First-principles data

Task: estimate the MACE-MPA-0 (machine-learned potential) result for BaSrTi2O6 in Cm, No. 8 (+1.6% biaxial strain parallel to (010), zero out-of-plane strain).
Answer: E(ε) − E(0) 5.329 meV per atom and mean in-plane stress σ_∥ (positive = tensile) 3.895 GPa